Simulation summary

formula; space group; system; method; result
AgAlSnS4; I-4; -; r²SCAN; "crystallographic density Dx 3.75 g/cm^3; energy relative to competing phases 28 meV/atom; atomisation energy per atom 3.77 eV atom⁻¹"
Y7RhZr8N16; P-1; -; r²SCAN; "crystallographic density Dx 6.68 g/cm^3; energy relative to competing phases 74 meV/atom; atomisation energy per atom 6.72 eV atom⁻¹; DOS at EF 0.26 per eV per atom"
LiTiVO₄; P4₃, tetragonal; -; r²SCAN+U; "crystallographic density Dx 3.85 g/cm^3; energy relative to competing phases -6 meV/atom"
Tm₅IrSb₂; Pbam, orthorhombic; -; r²SCAN+rVV10; "crystallographic density Dx 10.44 g/cm^3; energy relative to competing phases 32 meV/atom; DOS at EF 0.30 per eV per atom"
ordered Mg₀.₈₇₅Cd₀.₁₂₅; P-6m2, hexagonal; -; r²SCAN; "crystallographic density Dx 2.67 g/cm^3; energy relative to competing phases 10 meV/atom; atomisation energy per atom 1.66 eV atom⁻¹; DOS at EF 0.32 per eV per atom"
Mn₃Ru₁₃; Amm2, orthorhombic; -; r²SCAN; "crystallographic density Dx 11.32 g/cm^3; energy relative to competing phases 100 meV/atom; atomisation energy per atom 5.67 eV atom⁻¹; DOS at EF 0.90 per eV per atom"
Sc₃Ge₄; Cmcm, orthorhombic; -; r²SCAN+rVV10; "crystallographic density Dx 5.37 g/cm^3; energy relative to competing phases 20 meV/atom; atomisation energy per atom 4.90 eV atom⁻¹; DOS at EF 0.29 per eV per atom"
Zr2Ti2C3; R-3m; -; r²SCAN; "crystallographic density Dx 5.58 g/cm^3; energy relative to competing phases 96 meV/atom; atomisation energy per atom 7.07 eV atom⁻¹; DOS at EF 0.60 per eV per atom"
cubic strontium magnesium tungstate; -; -; r²SCAN; "crystallographic density Dx 6.44 g/cm^3; energy relative to competing phases 5 meV/atom; atomisation energy per atom 6.04 eV atom⁻¹"
Ca2HgZnTe4; I-42m; -; r²SCAN; "crystallographic density Dx 4.71 g/cm^3; energy relative to competing phases 205 meV/atom; atomisation energy per atom 2.85 eV atom⁻¹"
Pr₂Sn₂O₇ (praseodymium stannate); Fd-3m, cubic; -; r²SCAN; "crystallographic density Dx 6.90 g/cm^3; energy relative to competing phases -126 meV/atom"
Li₂Ta₄O₁₁; R-3c, rhombohedral; -; r²SCAN+rVV10; "crystallographic density Dx 7.48 g/cm^3; energy relative to competing phases 38 meV/atom; atomisation energy per atom 7.01 eV atom⁻¹"
HgCdPCl; Pmma; -; r²SCAN+rVV10; "crystallographic density Dx 5.74 g/cm^3; energy relative to competing phases 52 meV/atom; atomisation energy per atom 2.29 eV atom⁻¹"
Mn3RuAl4; Pmma; -; r²SCAN; "crystallographic density Dx 5.65 g/cm^3; energy relative to competing phases 40 meV/atom; atomisation energy per atom 4.21 eV atom⁻¹; DOS at EF 0.36 per eV per atom"
Y₂Co₃Al; R-3m, rhombohedral; spin-unpolarized; r²SCAN; "crystallographic density Dx 6.71 g/cm^3; atomisation energy per atom 4.45 eV atom⁻¹; DOS at EF 0.755 per eV per atom"
Mo3Ni3N; Fd-3m; -; r²SCAN+rVV10; "crystallographic density Dx 9.74 g/cm^3; energy relative to competing phases 35 meV/atom; atomisation energy per atom 5.58 eV atom⁻¹; DOS at EF 0.82 per eV per atom"